Calculated properties

| formula | symmetry | method | remark | enthalpy of formation [eV per atom] |
|---|---|---|---|---|
| CrFe2ScN | P4/mmm | DFT-PBEsol | doubtful: the cell isn't fully relaxed | -0.34 |
| Sc4Ti4Si3Ge | I4mm, #107 | PET-OMat-S (machine-learned potential) | - | -0.70 |
| MoCu2Ni | P4/mmm, #123 | BLYP | doubtful: it includes the strain energy of another functional's geometry | 0.41 |
| ZrCuIn | P6_3/mmc, #194 | MS0 | - | -0.33 |
| Cu4Sn2S2TeSe3 | P1, #1 | DFT-HSE06 | - | -0.36 |
| Na3LiCl3Br | P4/mmm, #123 | MACE-MPA-0+D3(BJ) (machine-learned potential) | - | -1.96 |
| Ru2PtNi | Pmm2 | DFT-PBEsol | - | 0.01 |
| Ti6IrPd | I4/mmm, #139 | DFT-HSE06 | - | -0.45 |
| MgGa2Se4 (magnesium gallium selenide) | I-4, #82 | PBEsol+SOC | doubtful: it includes the strain energy of another functional's geometry | -0.76 |
| Al6N5As | P31m, #157 | DFT-r2SCAN | - | -1.29 |
| ZnGa2STe3 | P1, #1 | DFT-PBEsol | - | -0.42 |
| LuTeCl | P4/nmm, #129 | DFT-HSE06 | - | -1.81 |
| Mg2Al3InSe8 | R-3m | PET-OMAD-S (machine-learned potential) | - | -0.88 |
| LiIrS2 | P-3m1, #164 | GAM | - | -0.48 |
| Ti2SiGe3 | Cm, #8 | DFT (LDA) | doubtful: it includes the strain energy of another functional's geometry | -0.37 |
| CuTa2Sb3 | P-4m2, #115 | DFT-HSE06 | - | -0.14 |
| HfTi3Pd2 | P4mm | DFT-r2SCAN | - | -0.47 |
| BaAgCu | P-6m2 | BLYP | - | -0.30 |
| Ta3Ir2NiZnAl2 | Amm2, #38 | DFT-r2SCAN | - | -0.56 |
| Nb2IrPd | P4/mmm, #123 | RPA@r2SCAN | - | -0.47 |
| Au3Sn2Pb | R32 | PET-OMat-S (machine-learned potential) | - | -0.17 |
| Li2RaSnSe4 | I-42m, #121 | DFT-r2SCAN | - | -1.34 |
| Sr2Ir3Ag | R-3m | vdW-DF-cx | - | -0.22 |
| Hf2TiN2 | R-3m, #166 | DFT-HSE06 | - | -1.47 |
| AgBSeS | Cc, #9 | DFT-PBEsol | - | -0.15 |
| CsClF6 | R-3m, #166 | PBEsol+D3(BJ) | - | -1.43 |
| Sc3TiSn2N2 | P3m1 | DFT-PBEsol | - | -1.37 |
| Sr2ZnPBi | P2_1/m, #11 | DFT-r2SCAN | - | -1.00 |
| Ti6Ga2O | Fm-3m | DFT-PBEsol | - | -0.95 |
| TiCuB | Cmcm | r2SCAN+D3(BJ) | - | -0.66 |
| Pb3Hg2SSe4 | R3m, #160 | DFT-HSE06 | - | -0.36 |
| KGaSnS4 | I-4, #82 | DFT-HSE06 | - | -0.83 |